Computed values

PET-OMat-S (machine-learned potential) run on YTaGe (P4/nmm, #129) finished: Hill-averaged shear modulus G_H = 31.25 GPa, VRH-averaged elastic modulus E = 84.71 GPa, elastic tensor component C11 = 121.9 GPa, elastic tensor component C12 = 117.6 GPa, elastic tensor component C13 = 58.10 GPa, elastic tensor component C33 = 168.7 GPa